Relaxed structures from a DFT study of vanadium on Mo's site beside O on Te's site in free-standing monolayer 2H-MoTe2

They can include metastable forms and reference structures, such as a clean host or a free molecule. Learned potentials proposed many of the starting structures, and made any amorphous part.

A slab (Mo35OTe71V, charge -2, net moment 5 μB), relaxed in r2SCAN+rVV10:
108
Lattice="21.2375 0 0 -10.6187 18.3922 0 0 0 20" pbc="T T F"
Te 0.039 2.13 7.941
Te 3.534 2.077 8.307
Te -1.768 5.169 8.276
Te 1.8 5.152 8.308
Te 0.011 8.213 8.344
Te -7.005 14.267 8.309
Te 6.996 14.278 8.317
Te 5.229 17.316 8.293
Te 14.181 2.031 8.393
Te 17.788 2.029 8.41
Te 7.077 2.052 8.394
Te 10.623 2.053 8.402
Te 5.329 5.132 8.369
Te 8.863 5.123 8.406
Te 12.402 5.112 8.417
Te 15.938 5.106 8.364
Te -3.535 8.181 8.385
Te 3.55 8.194 8.376
Te 7.091 8.193 8.408
Te 10.626 8.199 8.425
Te 14.163 8.183 8.402
Te -5.298 11.234 8.407
Te -1.766 11.246 8.384
Te 1.764 11.248 8.387
Te 5.302 11.237 8.41
Te 8.846 11.277 8.42
Te 12.395 11.268 8.417
Te -3.521 14.303 8.399
Te -0.008 14.302 8.388
Te 3.508 14.292 8.406
Te -8.862 17.356 8.376
Te -5.297 17.362 8.359
Te -1.768 17.374 8.385
Te 1.747 17.372 8.402
Te 8.871 17.393 8.447
Te 10.615 14.387 8.467
V 0.11 0.402 10.026
Mo 1.637 3.049 10
Mo -1.493 3.142 10.026
Mo 3.565 0.05 10.106
Mo 5.274 3.093 10.148
Mo -3.516 6.109 10.147
Mo 3.546 6.14 10.148
Mo 0.005 6.151 10.098
Mo 6.887 18.287 10.134
Mo 10.6 0.01 10.191
Mo 8.848 3.076 10.192
Mo 12.408 3.052 10.193
Mo 15.957 3.088 10.155
Mo 7.084 6.141 10.19
Mo 10.627 6.142 10.205
Mo 14.193 6.136 10.189
Mo -5.297 9.186 10.192
Mo -1.75 9.197 10.168
Mo 1.769 9.198 10.169
Mo 5.302 9.189 10.195
Mo 8.844 9.223 10.208
Mo 12.412 9.214 10.206
Mo 3.519 12.247 10.194
Mo -7.05 12.291 10.197
Mo -3.52 12.255 10.19
Mo -0.006 12.261 10.187
Mo 7.048 12.294 10.201
Mo 10.624 12.272 10.203
Mo -8.636 15.265 10.172
Mo -5.311 15.312 10.173
Mo -1.756 15.335 10.187
Mo 1.739 15.322 10.19
Mo 5.284 15.326 10.182
Mo 8.637 15.251 10.177
Mo -3.541 18.384 10.171
Mo 3.548 18.365 10.179
O 0.034 2.158 10.923
Te 17.899 2.04 11.814
Te -8.916 17.46 11.83
Te 8.938 17.488 11.784
Te 3.397 2.078 11.878
Te 7.031 2.051 11.95
Te 1.728 5.033 11.876
Te -1.697 5.062 11.922
Te 0.01 8.142 11.945
Te 10.619 14.419 11.9
Te -5.351 17.397 11.939
Te 14.22 2.034 11.96
Te 10.621 2.051 11.984
Te 5.287 5.108 11.959
Te 8.848 5.115 11.989
Te 12.417 5.106 11.978
Te 15.98 5.089 11.967
Te -3.508 8.141 11.955
Te 3.521 8.152 11.969
Te 7.076 8.181 11.991
Te 10.628 8.196 11.991
Te 14.179 8.172 11.993
Te -5.291 11.232 11.981
Te -1.762 11.224 11.98
Te 1.756 11.224 11.981
Te 5.294 11.233 11.987
Te 8.844 11.284 11.992
Te 12.401 11.276 11.991
Te -3.531 14.314 11.969
Te -0.011 14.3 11.989
Te 3.514 14.301 11.974
Te 5.272 17.344 12.036
Te -1.788 17.38 11.982
Te 1.759 17.377 11.973
Te -7.009 14.298 12.055
Te 7.002 14.306 12.058

A slab (Mo35OTe71V, charge -2, net moment 1 μB), relaxed in r2SCAN+rVV10:
108
Lattice="21.2375 0 0 -10.6187 18.3922 0 0 0 20" pbc="T T F"
Te 0.004 2.102 7.971
Te -1.779 5.124 8.346
Te 1.78 5.129 8.341
Te 7.061 2.049 8.421
Te 14.18 2.047 8.423
Te 3.5 2.075 8.357
Te 10.621 2.051 8.43
Te 17.741 2.072 8.356
Te 5.311 5.122 8.395
Te 8.849 5.113 8.438
Te 12.391 5.113 8.438
Te 15.928 5.121 8.395
Te -3.537 8.183 8.411
Te -0.001 8.201 8.376
Te 3.536 8.184 8.411
Te 7.077 8.181 8.439
Te 10.619 8.182 8.444
Te 14.161 8.182 8.439
Te -5.301 11.239 8.428
Te 5.299 11.236 8.426
Te 8.839 11.246 8.449
Te -1.768 11.251 8.42
Te 1.767 11.251 8.419
Te -7.064 14.292 8.391
Te -3.541 14.311 8.431
Te 0 14.313 8.418
Te 3.542 14.31 8.432
Te 7.061 14.287 8.39
Te 10.619 14.293 8.413
Te -8.903 17.366 8.411
Te -5.317 17.37 8.377
Te -1.77 17.378 8.421
Te 1.774 17.377 8.421
Te 5.322 17.368 8.377
Te 8.915 17.362 8.422
Te 12.395 11.248 8.451
V 0.014 0.377 10.041
Mo -1.574 3.021 10.042
Mo 1.578 3.033 10.041
Mo 3.545 0.03 10.138
Mo 17.696 0.03 10.139
Mo 0.002 6.137 10.133
Mo 10.621 0.007 10.216
Mo 5.262 3.093 10.179
Mo 8.839 3.063 10.219
Mo 12.402 3.064 10.22
Mo 15.98 3.092 10.18
Mo -3.534 6.122 10.181
Mo 3.532 6.122 10.18
Mo 7.063 6.128 10.219
Mo 10.62 6.135 10.233
Mo 14.176 6.128 10.219
Mo -5.292 9.196 10.222
Mo -1.757 9.193 10.199
Mo 1.756 9.194 10.199
Mo 5.291 9.195 10.222
Mo 8.844 9.195 10.235
Mo 12.393 9.196 10.235
Mo -7.046 12.277 10.225
Mo -3.534 12.258 10.219
Mo 0 12.271 10.214
Mo 3.534 12.256 10.219
Mo 7.042 12.27 10.225
Mo 10.615 12.269 10.23
Mo 8.814 15.247 10.197
Mo -5.328 15.344 10.202
Mo -1.762 15.335 10.214
Mo 1.762 15.335 10.214
Mo 5.33 15.342 10.203
Mo 12.419 15.258 10.194
Mo -3.562 18.385 10.199
Mo 3.566 18.382 10.2
O 0.003 2.115 10.963
Te 8.973 17.471 11.843
Te 3.372 2.072 11.9
Te 17.868 2.068 11.904
Te -1.71 5.015 11.913
Te 1.711 5.019 11.917
Te -8.962 17.479 11.851
Te 7.019 2.046 11.981
Te 10.62 2.047 12.01
Te 14.222 2.045 11.98
Te 5.271 5.1 11.995
Te 8.836 5.105 12.013
Te 12.404 5.104 12.013
Te 15.967 5.099 11.997
Te -3.511 8.146 11.993
Te 0 8.134 11.977
Te 3.511 8.146 11.993
Te 7.062 8.171 12.016
Te 10.619 8.179 12.028
Te 14.175 8.171 12.016
Te -5.294 11.239 12.019
Te -1.763 11.232 12.002
Te 1.762 11.231 12.003
Te 5.291 11.236 12.021
Te 8.835 11.256 12.014
Te 12.399 11.259 12.012
Te -7.073 14.326 12.026
Te -3.551 14.323 11.993
Te 0 14.313 12.01
Te 3.551 14.322 11.992
Te 7.07 14.318 12.029
Te 10.621 14.332 12.006
Te -5.37 17.404 11.98
Te -1.786 17.384 11.999
Te 1.789 17.383 12
Te 5.374 17.402 11.982

A slab (Mo35OTe71V, charge -2, net moment 3 μB), relaxed in HSE06:
108
Lattice="21.0747 0 0 -10.5374 18.2512 0 0 0 20" pbc="T T F"
Te 0 2.089 7.947
Te 3.474 2.054 8.336
Te 17.601 2.054 8.337
Te -1.766 5.08 8.321
Te 1.766 5.08 8.322
Te -6.947 14.149 8.31
Te 6.947 14.149 8.31
Te 7.007 2.026 8.4
Te 10.537 2.032 8.407
Te 14.067 2.025 8.399
Te 5.275 5.079 8.371
Te 8.782 5.072 8.407
Te 12.293 5.071 8.407
Te 15.8 5.079 8.372
Te -3.509 8.11 8.38
Te 0 8.13 8.351
Te 3.509 8.11 8.38
Te 7.025 8.116 8.404
Te 10.537 8.127 8.425
Te 14.05 8.115 8.403
Te -5.256 11.139 8.412
Te 5.256 11.139 8.412
Te -1.751 11.152 8.388
Te 1.751 11.152 8.388
Te 8.774 11.173 8.414
Te 12.3 11.172 8.414
Te -3.491 14.189 8.401
Te 0 14.191 8.392
Te 3.491 14.189 8.401
Te -8.812 17.221 8.407
Te -5.265 17.221 8.37
Te -1.751 17.238 8.392
Te 1.751 17.238 8.392
Te 5.265 17.221 8.37
Te 8.812 17.222 8.407
Te 10.537 14.261 8.48
V 0.001 0.384 10.021
Mo -1.574 3.008 10.02
Mo 1.575 3.007 10.021
Mo 3.534 0.037 10.118
Mo 17.541 0.037 10.118
Mo 5.223 3.067 10.149
Mo 15.851 3.066 10.149
Mo 0 6.087 10.104
Mo 3.508 6.071 10.147
Mo 17.567 6.072 10.147
Mo 10.537 0 10.184
Mo 8.769 3.042 10.186
Mo 12.306 3.041 10.186
Mo 7.017 6.084 10.183
Mo 10.537 6.084 10.196
Mo 14.058 6.084 10.183
Mo -5.254 9.103 10.186
Mo -1.746 9.117 10.164
Mo 1.746 9.116 10.164
Mo 5.253 9.102 10.186
Mo 8.762 9.139 10.198
Mo 12.313 9.138 10.198
Mo -6.999 12.184 10.192
Mo -3.491 12.157 10.184
Mo 0 12.16 10.179
Mo 3.491 12.157 10.184
Mo 6.999 12.185 10.192
Mo 10.537 12.152 10.196
Mo -8.56 15.127 10.174
Mo 8.559 15.128 10.174
Mo -5.266 15.183 10.173
Mo -1.74 15.212 10.181
Mo 1.74 15.212 10.181
Mo 5.266 15.183 10.173
Mo -3.517 18.233 10.17
Mo 3.517 18.233 10.17
O 0.001 2.117 10.944
Te -8.869 17.314 11.814
Te 8.87 17.315 11.814
Te 6.968 2.026 11.941
Te 14.106 2.026 11.941
Te 3.358 2.056 11.875
Te 17.717 2.056 11.874
Te -1.701 4.982 11.881
Te 1.701 4.982 11.88
Te 0 8.069 11.936
Te 10.537 14.284 11.882
Te -5.31 17.25 11.937
Te 5.31 17.25 11.937
Te 10.537 2.03 11.966
Te 5.239 5.061 11.953
Te 8.77 5.066 11.973
Te 12.305 5.066 11.973
Te 15.836 5.061 11.953
Te -3.484 8.076 11.954
Te 3.484 8.075 11.954
Te 7.012 8.106 11.977
Te 10.537 8.124 11.971
Te 14.063 8.106 11.978
Te -5.248 11.136 11.965
Te -1.746 11.133 11.965
Te 1.746 11.132 11.965
Te 5.248 11.136 11.965
Te 8.771 11.178 11.979
Te 12.304 11.178 11.979
Te -3.497 14.197 11.96
Te 0 14.188 11.97
Te 3.497 14.197 11.96
Te -1.764 17.242 11.966
Te 1.764 17.242 11.966
Te -6.948 14.172 12.053
Te 6.948 14.173 12.052

A slab (Mo35OTe71V, charge -1), relaxed in HSE06:
108
Lattice="21.0747 0 0 -10.5374 18.2512 0 0 0 20" pbc="T T F"
Te 0.001 2.027 8.004
Te 3.489 2.051 8.348
Te 17.587 2.051 8.348
Te -1.758 5.05 8.346
Te 1.76 5.05 8.346
Te 7.012 2.031 8.409
Te 10.538 2.033 8.413
Te 14.065 2.031 8.41
Te 5.274 5.079 8.377
Te 8.782 5.072 8.42
Te 12.295 5.072 8.42
Te 15.802 5.078 8.377
Te -3.51 8.107 8.402
Te 0.001 8.12 8.367
Te 3.512 8.107 8.402
Te 7.025 8.116 8.418
Te 10.538 8.115 8.421
Te 14.051 8.116 8.418
Te -5.269 11.155 8.411
Te -1.757 11.158 8.409
Te 1.759 11.158 8.409
Te 5.271 11.156 8.412
Te 8.778 11.156 8.425
Te 12.298 11.156 8.425
Te -7.036 14.204 8.398
Te -3.52 14.201 8.418
Te 0.001 14.2 8.407
Te 3.522 14.201 8.419
Te 7.038 14.204 8.398
Te 10.538 14.182 8.378
Te -5.276 17.239 8.364
Te -1.757 17.242 8.411
Te 1.759 17.242 8.411
Te 5.278 17.239 8.365
Te -8.848 17.272 8.41
Te 8.849 17.272 8.411
Mo -1.576 2.949 10.036
Mo 1.577 2.949 10.035
Mo 3.519 0.031 10.13
Mo 17.557 0.031 10.131
V 0.001 0.308 10.062
Mo 0.001 6.07 10.123
Mo 10.538 0.008 10.197
Mo 8.775 3.04 10.198
Mo 12.302 3.04 10.198
Mo 5.227 3.07 10.162
Mo 15.849 3.07 10.163
Mo 3.51 6.051 10.161
Mo 7.01 6.08 10.195
Mo 10.538 6.088 10.207
Mo 14.066 6.08 10.195
Mo 17.567 6.051 10.161
Mo -5.26 9.124 10.198
Mo -1.742 9.112 10.179
Mo 1.744 9.112 10.179
Mo 5.261 9.124 10.198
Mo 8.781 9.123 10.208
Mo 12.295 9.123 10.208
Mo -7.014 12.181 10.2
Mo -3.516 12.163 10.197
Mo 0.001 12.172 10.194
Mo 3.518 12.163 10.197
Mo 7.015 12.181 10.2
Mo 10.538 12.181 10.2
Mo -5.292 15.238 10.184
Mo -1.752 15.214 10.195
Mo 1.754 15.214 10.195
Mo 5.293 15.238 10.184
Mo 8.817 15.185 10.171
Mo 12.26 15.185 10.171
Mo -3.538 18.243 10.182
Mo 3.54 18.242 10.183
O 0.001 1.999 10.946
Te -8.894 17.366 11.849
Te 8.896 17.366 11.849
Te 3.373 2.051 11.894
Te 17.703 2.051 11.894
Te -1.698 4.952 11.889
Te 1.7 4.952 11.889
Te 6.973 2.031 11.956
Te 10.538 2.031 11.985
Te 14.103 2.031 11.956
Te 5.24 5.06 11.974
Te 8.77 5.067 11.983
Te 12.306 5.067 11.984
Te 15.837 5.06 11.974
Te -3.489 8.074 11.96
Te 0.001 8.062 11.954
Te 3.49 8.074 11.96
Te 7.014 8.108 11.985
Te 10.538 8.114 11.996
Te 14.063 8.108 11.985
Te -1.753 11.14 11.972
Te 1.755 11.14 11.972
Te -5.265 11.154 11.987
Te 5.267 11.154 11.988
Te 8.778 11.166 11.983
Te 12.299 11.166 11.983
Te -7.049 14.234 11.975
Te -3.531 14.21 11.967
Te 0.001 14.198 11.984
Te 3.532 14.21 11.967
Te 7.051 14.234 11.976
Te 10.538 14.214 11.99
Te -1.772 17.247 11.974
Te 1.773 17.247 11.974
Te -5.322 17.268 11.966
Te 5.324 17.268 11.966

A slab (Mo35OTe71V, charge -2, net moment 1 μB), relaxed in HSE06:
108
Lattice="21.0747 0 0 -10.5374 18.2512 0 0 0 20" pbc="T T F"
Te -0.005 2.094 7.974
Te -1.766 5.088 8.34
Te 1.765 5.082 8.345
Te 3.469 2.05 8.355
Te 7.004 2.026 8.42
Te 10.535 2.031 8.423
Te 14.067 2.028 8.419
Te 17.6 2.055 8.356
Te 5.271 5.078 8.387
Te 8.78 5.069 8.431
Te 12.293 5.07 8.431
Te 15.802 5.081 8.387
Te -3.508 8.114 8.407
Te 0.002 8.134 8.371
Te 3.511 8.114 8.407
Te 7.023 8.113 8.432
Te 10.537 8.117 8.439
Te 14.053 8.114 8.431
Te -5.253 11.14 8.421
Te 5.259 11.144 8.423
Te -1.751 11.157 8.415
Te 1.755 11.158 8.415
Te 8.774 11.159 8.444
Te 12.306 11.156 8.443
Te -6.986 14.161 8.374
Te -3.506 14.193 8.428
Te 0.001 14.196 8.412
Te 3.509 14.195 8.427
Te 6.993 14.169 8.376
Te 10.539 14.189 8.429
Te -8.834 17.218 8.422
Te -5.275 17.226 8.376
Te -1.757 17.237 8.415
Te 1.754 17.238 8.415
Te 5.271 17.23 8.374
Te 8.821 17.225 8.412
V -0.012 0.385 10.032
Mo -1.573 3.012 10.036
Mo 1.567 3 10.036
Mo 3.526 0.025 10.132
Mo 17.542 0.03 10.131
Mo -0.001 6.091 10.126
Mo 10.536 0.003 10.204
Mo 8.77 3.037 10.207
Mo 12.301 3.037 10.206
Mo 5.217 3.069 10.168
Mo 15.852 3.072 10.167
Mo 3.512 6.068 10.169
Mo 7.008 6.076 10.206
Mo 10.536 6.084 10.219
Mo 14.065 6.077 10.205
Mo 17.564 6.069 10.169
Mo -5.251 9.116 10.209
Mo -1.74 9.117 10.187
Mo 1.744 9.118 10.188
Mo 5.254 9.117 10.209
Mo 8.773 9.122 10.222
Mo 12.302 9.121 10.222
Mo -6.982 12.166 10.214
Mo -3.502 12.154 10.207
Mo 0.002 12.17 10.202
Mo 3.506 12.157 10.207
Mo 6.99 12.174 10.213
Mo 10.542 12.16 10.217
Mo -8.695 15.119 10.19
Mo 8.706 15.131 10.186
Mo -5.279 15.211 10.192
Mo -1.743 15.211 10.203
Mo 1.745 15.212 10.202
Mo 5.282 15.216 10.191
Mo -3.532 18.232 10.189
Mo 3.529 18.235 10.188
O -0.004 2.112 10.962
Te -8.89 17.321 11.828
Te 8.878 17.332 11.837
Te 3.35 2.049 11.887
Te 17.719 2.054 11.885
Te -1.701 4.983 11.901
Te 1.7 4.978 11.898
Te 6.963 2.025 11.958
Te 10.536 2.027 11.99
Te 14.108 2.027 11.958
Te 5.234 5.056 11.979
Te 8.767 5.061 11.993
Te 12.306 5.062 11.992
Te 15.839 5.058 11.979
Te -3.483 8.077 11.973
Te 0.002 8.07 11.962
Te 3.486 8.077 11.973
Te 7.01 8.103 11.997
Te 10.537 8.114 12.005
Te 14.066 8.102 11.996
Te -5.245 11.138 12.002
Te -1.745 11.138 11.985
Te 1.75 11.139 11.985
Te 5.252 11.143 12
Te 8.77 11.167 11.994
Te 12.31 11.164 11.995
Te -6.991 14.189 12.026
Te -3.514 14.203 11.975
Te 0.002 14.195 11.993
Te 3.518 14.206 11.975
Te 7.001 14.2 12.021
Te 10.538 14.222 11.97
Te -1.771 17.243 11.982
Te 1.769 17.245 11.982
Te -5.324 17.258 11.965
Te 5.32 17.262 11.964

A slab (Mo35OTe71V, charge +1, net moment 2 μB), relaxed in r2SCAN+rVV10:
108
Lattice="21.2375 0 0 -10.6187 18.3922 0 0 0 20" pbc="T T F"
Te 0 2.027 7.986
Te 3.524 2.067 8.326
Te 17.714 2.067 8.325
Te -1.778 5.087 8.328
Te 1.778 5.086 8.328
Te 7.07 2.049 8.403
Te 10.618 2.049 8.415
Te 14.167 2.049 8.402
Te 5.318 5.112 8.377
Te 8.849 5.112 8.411
Te 12.388 5.112 8.412
Te 15.919 5.112 8.377
Te -3.54 8.17 8.389
Te 0 8.178 8.356
Te 3.54 8.17 8.388
Te 7.083 8.176 8.408
Te 10.619 8.175 8.423
Te 14.155 8.176 8.408
Te -5.315 11.237 8.414
Te -1.773 11.243 8.396
Te 1.773 11.243 8.396
Te 5.315 11.237 8.413
Te 8.848 11.243 8.417
Te 12.389 11.243 8.417
Te -7.075 14.304 8.377
Te -3.544 14.312 8.412
Te 0 14.308 8.404
Te 3.544 14.312 8.411
Te 7.075 14.304 8.376
Te 10.619 14.308 8.392
Te -8.894 17.402 8.416
Te -5.311 17.373 8.367
Te -1.771 17.378 8.4
Te 1.77 17.378 8.4
Te 5.31 17.373 8.367
Te 8.894 17.403 8.417
Mo -1.604 2.967 10.027
Mo 1.603 2.966 10.027
Mo 3.551 0.05 10.137
Mo 17.685 0.05 10.137
V 0.001 0.331 10.092
Mo 0 6.102 10.115
Mo 10.619 -0.001 10.203
Mo 5.262 3.076 10.167
Mo 8.838 3.071 10.205
Mo 12.399 3.07 10.205
Mo 15.976 3.075 10.167
Mo 3.53 6.101 10.159
Mo 7.069 6.13 10.2
Mo 10.619 6.125 10.214
Mo 14.169 6.13 10.2
Mo 17.707 6.099 10.16
Mo -1.758 9.183 10.177
Mo 1.759 9.181 10.177
Mo 5.304 9.179 10.2
Mo 8.843 9.2 10.214
Mo 12.394 9.199 10.214
Mo 15.933 9.18 10.2
Mo -7.082 12.284 10.206
Mo -3.541 12.26 10.2
Mo 0 12.255 10.194
Mo 3.541 12.26 10.199
Mo 7.082 12.284 10.206
Mo 10.619 12.274 10.208
Mo -8.832 15.3 10.185
Mo -5.339 15.343 10.19
Mo -1.767 15.34 10.199
Mo 1.766 15.339 10.199
Mo 5.339 15.343 10.189
Mo 8.831 15.3 10.185
Mo -3.558 18.388 10.189
Mo 3.557 18.389 10.189
O -0.001 2.006 10.941
Te 3.392 2.074 11.92
Te 17.846 2.074 11.919
Te -1.71 4.984 11.893
Te 1.71 4.985 11.893
Te -8.938 17.487 11.863
Te 8.937 17.488 11.862
Te 7.029 2.049 11.976
Te 10.618 2.046 11.997
Te 14.208 2.049 11.975
Te 5.277 5.097 11.98
Te 8.836 5.108 12.005
Te 12.401 5.107 12.005
Te 15.96 5.096 11.979
Te -3.514 8.134 11.973
Te 0 8.115 11.955
Te 3.514 8.134 11.973
Te 7.068 8.168 12.005
Te 10.619 8.174 12.007
Te 14.169 8.168 12.005
Te -5.308 11.234 11.993
Te -1.768 11.222 11.986
Te 1.768 11.221 11.985
Te 5.307 11.234 11.992
Te 8.845 11.251 12.004
Te 12.392 11.251 12.004
Te -7.082 14.328 12.014
Te -3.552 14.319 11.982
Te 0 14.303 11.992
Te 3.552 14.319 11.982
Te 7.081 14.328 12.013
Te 10.618 14.334 11.994
Te -5.355 17.402 11.976
Te -1.784 17.381 11.995
Te 1.784 17.381 11.995
Te 5.354 17.402 11.976

A slab (Mo35OTe71V, charge +1), relaxed in rev-vdW-DF2:
108
Lattice="21.2289 0 0 -10.6145 18.3848 0 0 0 20" pbc="T T F"
Te 0 2.004 7.974
Te 3.534 2.061 8.297
Te 17.694 2.062 8.3
Te -1.776 5.073 8.314
Te 1.777 5.073 8.314
Te 0 8.173 8.334
Te -7.07 14.295 8.345
Te 7.07 14.296 8.346
Te -5.3 17.365 8.345
Te 5.3 17.366 8.347
Te 7.07 2.044 8.381
Te 10.615 2.047 8.391
Te 14.16 2.044 8.382
Te 5.321 5.11 8.352
Te 8.85 5.106 8.383
Te 12.38 5.106 8.384
Te 15.908 5.109 8.354
Te -3.542 8.161 8.362
Te 3.541 8.162 8.361
Te 7.08 8.169 8.379
Te 10.615 8.171 8.399
Te 14.149 8.168 8.379
Te -5.316 11.233 8.392
Te -1.771 11.234 8.367
Te 1.771 11.235 8.367
Te 5.316 11.234 8.392
Te 8.851 11.242 8.392
Te 12.378 11.242 8.392
Te -3.542 14.303 8.383
Te 0 14.303 8.381
Te 3.542 14.303 8.383
Te 10.614 14.317 8.357
Te -8.882 17.391 8.411
Te -1.764 17.367 8.37
Te 1.764 17.367 8.37
Te 8.88 17.391 8.412
Mo -1.619 2.946 10.026
Mo 1.62 2.945 10.025
Mo 3.559 0.052 10.131
Mo 17.67 0.052 10.134
V 0 0.343 10.109
Mo 0 6.098 10.111
Mo 3.531 6.094 10.149
Mo 5.259 3.076 10.16
Mo 8.834 3.069 10.195
Mo 12.395 3.068 10.196
Mo 15.968 3.076 10.162
Mo 7.076 6.125 10.189
Mo 10.614 6.122 10.203
Mo 14.153 6.126 10.19
Mo 17.699 6.092 10.15
Mo -1.765 9.178 10.166
Mo 1.765 9.177 10.165
Mo 5.307 9.174 10.188
Mo 8.836 9.199 10.202
Mo 12.394 9.199 10.202
Mo 15.921 9.173 10.189
Mo 0 12.248 10.182
Mo -7.093 12.286 10.194
Mo -3.533 12.254 10.188
Mo 3.534 12.254 10.188
Mo 7.094 12.286 10.194
Mo 10.614 12.293 10.201
Mo -5.339 15.331 10.178
Mo -1.773 15.333 10.187
Mo 1.773 15.333 10.188
Mo 5.338 15.331 10.179
Mo 8.825 15.27 10.183
Mo 12.405 15.27 10.182
Mo -3.541 18.374 10.179
Mo 0 18.381 10.193
Mo 3.541 18.375 10.181
O 0 2.002 10.952
Te 3.406 2.072 11.937
Te 17.822 2.073 11.939
Te -1.712 4.981 11.898
Te 1.713 4.981 11.896
Te -8.922 17.464 11.856
Te 8.923 17.464 11.858
Te 7.031 2.046 11.979
Te 10.614 2.044 12.001
Te 14.197 2.045 11.981
Te 5.282 5.098 11.984
Te 8.836 5.103 12.012
Te 12.392 5.103 12.012
Te 15.947 5.098 11.986
Te -3.516 8.129 11.977
Te 0 8.116 11.959
Te 3.516 8.129 11.977
Te 7.066 8.162 12.01
Te 10.614 8.171 12.008
Te 14.163 8.162 12.012
Te -5.308 11.23 11.99
Te -1.765 11.214 11.991
Te 1.765 11.214 11.99
Te 5.308 11.23 11.99
Te 8.846 11.247 12.008
Te 12.383 11.247 12.008
Te -7.07 14.316 12.026
Te -3.549 14.308 11.987
Te 0 14.297 11.99
Te 3.549 14.308 11.988
Te 7.07 14.315 12.026
Te 10.615 14.336 12.017
Te -5.338 17.391 11.98
Te -1.777 17.369 12.004
Te 1.776 17.369 12.004
Te 5.338 17.391 11.981

A slab (Mo35OTe71V, net moment 1 μB), relaxed in rev-vdW-DF2:
108
Lattice="21.2289 0 0 -10.6145 18.3848 0 0 0 20" pbc="T T F"
Te 0 2.021 7.979
Te 3.526 2.064 8.314
Te 17.702 2.064 8.314
Te -1.776 5.079 8.322
Te 1.776 5.08 8.322
Te 0 8.174 8.343
Te -5.306 17.364 8.349
Te 5.305 17.365 8.349
Te 7.067 2.045 8.389
Te 10.615 2.048 8.396
Te 14.162 2.045 8.389
Te 5.316 5.112 8.359
Te 8.847 5.107 8.396
Te 12.382 5.107 8.396
Te 15.913 5.112 8.36
Te -3.539 8.164 8.375
Te 3.539 8.164 8.375
Te 7.079 8.171 8.393
Te 10.614 8.173 8.404
Te 14.15 8.171 8.393
Te -5.313 11.234 8.396
Te -1.771 11.236 8.382
Te 1.771 11.236 8.382
Te 5.313 11.234 8.396
Te 8.846 11.239 8.401
Te 12.383 11.239 8.401
Te -7.074 14.299 8.362
Te -3.543 14.304 8.394
Te 0 14.302 8.386
Te 3.543 14.304 8.394
Te 7.074 14.299 8.362
Te 10.614 14.306 8.373
Te -8.888 17.394 8.4
Te -1.767 17.368 8.384
Te 1.767 17.368 8.384
Te 8.888 17.394 8.4
Mo -1.605 2.957 10.034
Mo 1.605 2.957 10.034
Mo 3.552 0.043 10.135
Mo 17.677 0.043 10.135
V 0 0.317 10.092
Mo 0 6.103 10.119
Mo 10.614 0.003 10.2
Mo 5.262 3.081 10.167
Mo 8.836 3.065 10.202
Mo 12.393 3.065 10.202
Mo 15.967 3.081 10.167
Mo 3.531 6.095 10.16
Mo 7.068 6.124 10.198
Mo 10.614 6.128 10.211
Mo 14.161 6.124 10.198
Mo 17.698 6.095 10.16
Mo -5.303 9.181 10.198
Mo -1.76 9.176 10.177
Mo 1.76 9.176 10.177
Mo 5.303 9.181 10.198
Mo 8.84 9.195 10.21
Mo 12.389 9.195 10.21
Mo -7.081 12.279 10.202
Mo -3.538 12.253 10.197
Mo 0 12.254 10.192
Mo 3.538 12.254 10.197
Mo 7.081 12.279 10.202
Mo 10.614 12.274 10.205
Mo -5.335 15.337 10.186
Mo -1.768 15.329 10.196
Mo 1.768 15.329 10.196
Mo 5.335 15.337 10.186
Mo 8.832 15.294 10.182
Mo 12.397 15.294 10.182
Mo -3.552 18.375 10.186
Mo 3.552 18.375 10.186
O 0 2.003 10.952
Te 3.402 2.069 11.933
Te 17.827 2.069 11.933
Te -1.712 4.983 11.908
Te 1.712 4.983 11.908
Te -8.932 17.477 11.874
Te 8.932 17.477 11.874
Te 7.028 2.045 11.985
Te 10.614 2.045 12.009
Te 14.201 2.045 11.985
Te 5.279 5.097 11.995
Te 8.835 5.103 12.014
Te 12.394 5.103 12.014
Te 15.95 5.097 11.995
Te -3.515 8.131 11.985
Te 0 8.115 11.971
Te 3.515 8.131 11.985
Te 7.065 8.164 12.014
Te 10.614 8.173 12.019
Te 14.164 8.164 12.014
Te -5.306 11.232 12.004
Te -1.766 11.217 11.996
Te 1.766 11.217 11.996
Te 5.306 11.232 12.004
Te 8.844 11.247 12.014
Te 12.385 11.247 12.014
Te -7.08 14.324 12.021
Te -3.551 14.311 11.993
Te 0 14.298 12.003
Te 3.551 14.311 11.993
Te 7.08 14.324 12.021
Te 10.614 14.331 12.008
Te -5.349 17.393 11.988
Te -1.78 17.371 12.005
Te 1.78 17.371 12.005
Te 5.348 17.392 11.988
